Computed values

crystal & theory & remark & result \\
\hline
Al3Sc (111)–Ta2C (0001) (anti-CdI2 structure) interface & r²SCAN+rVV10 & - & work of interfacial separation per unit area 3.93 J m⁻²; work of adhesion (lesser of the work of separation and twice the metal surface energy) 3.00 J m⁻²; θc 0 °; interfacial separation 2.35 Å \\
P6/mmm FeSn(10-10) on Pm-3m ScAl3(110) & r²SCAN+rVV10 & - & interface separation energy 1.99 J m⁻²; shortest distance across the interface 2.56 Å; contact potential difference Φ(FeSn) − Φ(ScAl3) 0.69 eV \\
trigonal Sm2O2S (0001) on a X1-La2SiO5 (100) substrate & r²SCAN+rVV10 & - & interface separation energy 1.06 J m⁻²; shortest distance across the interface 2.36 Å; interface dipole 1.21 eV \\
trigonal Ag2F (10-10) on an orthorhombic AlGaN2 (100) [wurtzite (11-20)] substrate & r²SCAN+rVV10 & this method failed a lab check: work of separation & interface separation energy 2.26 J m⁻² \\
NbAl3 deposited on Si (110) & DFT-r2SCAN & - & interfacial energy γ 1.28 J m⁻² \\
bcc V (110) on a rhombohedral Ca2Pt3O8 (0001) substrate & r²SCAN+rVV10 & this method failed a lab check: work of separation & interface separation energy 6.84 J m⁻² \\
hexagonal LaZn5 (10-10)/cubic CaSe (100) interface & r²SCAN+rVV10 with HSE06 band edges & this method failed a lab check: a barrier's change between two metals on one substrate & φBn 0.91 eV; φBp 1.94 eV \\
cubic Li2AgSb (100) on a cubic CaS (100) substrate & r²SCAN+rVV10 & - & interface separation energy 0.83 J m⁻²; shortest distance across the interface 2.30 Å; interface dipole 0.63 eV \\
a-B0.7Hf0.3ON0.43 gate dielectric on GaN & dielectric-dependent PBE0 & a learned potential made the glass & theoretical Eg,ins 6.426 eV \\
TaN (10-10) (P-6m2) on a tetragonal Sr2TiO4 (001) substrate & r²SCAN+rVV10 & this method failed a lab check: work of separation & interface separation energy 0.60 J m⁻² \\
ScGa deposited on BP (001) & r²SCAN with HSE06 band edges & this method failed its lab check & φBn 0.77 eV; φBp 1.18 eV \\
crystalline Mo3ZrC4 on a-HfSiO4 & DFT-r2SCAN & a learned potential made the glass & separated-electrode WF 3.737 eV; work of adhesion Wad for rigid separation 1.029 J m⁻² \\
P63/mmc V2GaC(0001) on P3121 Te(10-10) & r²SCAN+rVV10 with HSE06 band edges & this method failed a lab check: a barrier's change between two metals on one substrate & φBn 0.24 eV; φBp 0.17 eV \\
CuZn(110) on LaScO3(100) (orthorhombic perovskite structure) & r²SCAN+rVV10 with HSE06 band edges & - & φBn 2.70 eV \\
AlP/GaAs1−xPx (x = 0.875) interface (substrate: GaP(001)) & HSE06 with spin–orbit coupling & - & CBO (GaAs0.125P0.875 relative to AlP) 0.603 eV; VBO (AlP relative to GaAs0.125P0.875) -0.712 eV; theoretical band gap Eg of AlP 2.204 eV; theoretical band gap Eg of GaAs0.125P0.875 2.095 eV \\
orthorhombic CaZrO3 (010) on a fcc Pt (100) substrate & r²SCAN+rVV10 & an idealized interface; this method failed its lab check & clamped-ion interfacial 1/C -2.0 m²/F; excess equivalent oxide thickness Δteq at fixed ionic positions -0.7 Å \\
AlB2-type YSi2 (10-10)/γ-Sr2GeSe4 (010) interface & r²SCAN+rVV10 with HSE06 band edges & this method failed a lab check: a barrier's change between two metals on one substrate & φBn 1.45 eV; φBp 1.19 eV \\
K deposited on AlP (001) & r²SCAN with HSE06 band edges & this method failed a lab check: a barrier's change between two contacts on one III–V crystal; this method failed a lab check: a barrier's change between two nitrides or other such compounds on Si or Ge & φBn 0.25 eV; φBp 2.01 eV \\
a-B0.7Al0.3O1.5 gate dielectric on GaN & r²SCAN with hybrid band edges & a learned potential made the glass & valence band offset (VBO, hole barrier) 1.855 eV \\
Pnma PdSi(101) on R-3m PtTe(0001) & r²SCAN+rVV10 & - & interface separation energy 1.14 J m⁻²; shortest distance across the interface 2.70 Å; contact potential difference Φ(PdSi) − Φ(PtTe) 0.05 eV \\
cubic InP (100) on a cubic PbS (100) substrate & r²SCAN+rVV10 & - & interface separation energy 0.79 J m⁻²; shortest distance across the interface 2.75 Å; interface dipole 0.53 eV \\
HfOs deposited on GaAs (001) & DFT-r2SCAN & - & interfacial energy γ 1.00 J m⁻² \\
Mg5Ga2 deposited on Ge (110) & DFT-r2SCAN & - & interfacial energy γ 0.50 J m⁻² \\
orthorhombic PbZrO3 (100)/SiO2 (100) (P41212) & r²SCAN+rVV10 with HSE06 band edges & - & VBO (PbZrO3 relative to SiO2) 3.68 eV; CBO (PbZrO3 relative to SiO2) -0.34 eV \\